When Pt(111) with adsorbed CH$_{3}$NCH is calculated with rev-vdW-DF2, the closest C(ads)–Pt(surf) contact is 1.96 angstrom, the closest N(ads)–Pt(surf) contact is 2.04 angstrom, the C-H bond length of the adsorbed species is 1.10 angstrom and the d$_{max}$(C-N) within the adsorbate is 1.46 angstrom.